| Crystal | Symmetry | Theory | Result |
|---|---|---|---|
| GdAgTe$_{2}$ | P-42$_{1}$m | DFT-HSE06 | calculated least direct gap 1.55 eV; calculated band gap with spin-orbit coupling 1.54 eV |
| In$_{4}$SnSe$_{8}$ | R3m | DFT-HSE06 | calculated least direct gap 0.57 eV |